| crystal | space group | functional | remark | effective mass of electrons [m0] |
|---|---|---|---|---|
| tetragonal CsRbMg2P2 | No. 99 | DFT-LDA | doubtful: the result may owe much to the strain of another method's geometry | 0.16 |